Calculated properties

amorphous SiO2 surface bearing 4.1 OH groups per nm², reaction OH* + nPrCOOH → C4H7O2* + H2O (nPrCOOH = butanoic acid), 1.45 nm² cell, gas at 10 Pa
functional: transition-state theory on optB88-vdW//r2SCAN+rVV10
remark: r2SCAN+rVV10 missed its lab check on sticking probabilities; one patch of a glass that a learned potential made; the slab has a lower form
lg(r_net / s⁻¹) per site, competing pathways excluded, T = 150 °C: 0.0
lg(r_net / s⁻¹) per site, competing pathways excluded, T = 250 °C: 1.5
lg(r_net / s⁻¹) per site, competing pathways excluded, T = 350 °C: 1.0
lg(r_net / s⁻¹) per site, competing pathways excluded, T = 450 °C: 0.7

amorphous Si3N4 surface with 4.3 NH2 nm⁻² and 4.3 NH nm⁻², reaction C7H5O2* + H* → PhCOOH at a full inhibitor layer of benzoic acid (bound by PhCOOH + NH2* → C7H5O2* + NH3; 4.3 per nm²), 1.16 nm² cell
functional: transition-state theory on ωB97M-V//r2SCAN+rVV10
remark: r2SCAN+rVV10 missed its lab check on layers' densities and losses; its edge-sharing tetrahedra may be unusually reactive; one patch of a glass that a learned potential made; other bonds change too; the loss may only thin the layer; the saddle may be that of another motion; the slab has a lower form
lg(r_net / s⁻¹) per site, competing pathways excluded, T = 150 °C: -25.6
lg(r_net / s⁻¹) per site, competing pathways excluded, T = 250 °C: -17.1
lg(r_net / s⁻¹) per site, competing pathways excluded, T = 350 °C: -11.3
lg(r_net / s⁻¹) per site, competing pathways excluded, T = 450 °C: -7.1

bare Ru(0001), reaction HfCp(NMe2)3 → C11H22HfN3* + H* (by C-H scission; HfCp(NMe2)3 = (cyclopentadienyl)tris(dimethylamido)hafnium) at a full inhibitor layer of CF3COOH (bound by CF3COOH → C2O2F3* + ½ H2; 6.3 per nm²), 1.57 nm² cell, gas at 10 Pa
functional: transition-state theory on optB88-vdW//r2SCAN+rVV10
remark: not checked against measurements; from a constrained structure, not a true saddle; the adsorbed precursor is ionized, so this holds only at about one per cell; the final products' energy is unknown; the inhibitors move aside, over an unknown barrier; with estimated vibrations
lg(r_net / s⁻¹) per site, competing pathways excluded, T = 150 °C: -58.0
lg(r_net / s⁻¹) per site, competing pathways excluded, T = 250 °C: -48.3
lg(r_net / s⁻¹) per site, competing pathways excluded, T = 350 °C: -41.6

clean W(110), reaction Ru(dmbd)(CO)3 → C9H9O3Ru* + H* (by C-H scission; Ru(dmbd)(CO)3 = tricarbonyl(2,3-dimethylbutadiene)ruthenium), 1.13 nm² cell, gas at 10 Pa
functional: transition-state theory on optB88-vdW//r2SCAN+rVV10
remark: r2SCAN+rVV10 missed its lab check on sticking probabilities; assumes that the H is carried off; with estimated vibrations
lg(r_net / s⁻¹) per site, competing pathways excluded, T = 150 °C: 2.3
lg(r_net / s⁻¹) per site, competing pathways excluded, T = 250 °C: 3.9
lg(r_net / s⁻¹) per site, competing pathways excluded, T = 350 °C: 4.1
lg(r_net / s⁻¹) per site, competing pathways excluded, T = 450 °C: 4.1

OH-covered m-HfO2(-111) (terminal hydroxyls: 2.3 nm⁻², bridging hydroxyls: 2.3 nm⁻²), reaction Hf(NMe2)4 → HfC6H18N3* + C2H6N(H)* (in which the surface's O-H bond parts, with what it took from the surface in brackets; Hf(NMe2)4 = tetrakis(dimethylamido)hafnium), 1.31 nm² cell, gas at 10 Pa
functional: transition-state theory on HSE06-D3(BJ)//r2SCAN+rVV10
remark: r2SCAN+rVV10 missed its lab check on sticking probabilities; with estimated vibrations
lg(r_net / s⁻¹) per site, competing pathways excluded, T = 150 °C: -0.1
lg(r_net / s⁻¹) per site, competing pathways excluded, T = 250 °C: 2.4
lg(r_net / s⁻¹) per site, competing pathways excluded, T = 350 °C: 3.7
lg(r_net / s⁻¹) per site, competing pathways excluded, T = 450 °C: 3.9

amorphous Al2O3 with 7.2 OH per nm², reaction [C6H5S]* + MoO2Cl2 → Cl* + [C6H5S]MoO2Cl at a full inhibitor layer of benzenethiol (bound by PhSH + OH* → C6H5S* + H2O; 2.7 per nm²), 1.11 nm² cell, gas at 10 Pa
functional: transition-state theory on rev-vdW-DF2//r2SCAN+rVV10
remark: not checked against measurements; from a constrained structure, not a true saddle; one patch of a glass that a learned potential made; the slab has a lower form; with estimated vibrations
lg(r_net / s⁻¹) per site, competing pathways excluded, T = 250 °C: 4.2
lg(r_net / s⁻¹) per site, competing pathways excluded, T = 400 °C: 4.0
lg(r_net / s⁻¹) per site, competing pathways excluded, T = 550 °C: 3.5